{"compound": "rock-salt lutetium monosulfide", "space_group": "#225", "system": "(001)-oriented surface, 21.2 Å film", "method": "GGA-PBE", "remark": "doubtful: it includes the strain energy of another functional's geometry", "surface energy [J/m2]": 0.5}